Computed values

[PBEsol] In4AlP3As2 (#160), In-site Zn (site 4 of 4), 6.25% Zn doping (remark: doubtful): net spin moment of the cell = 0.002 μB, largest spin moment on one atom = 0.000 μB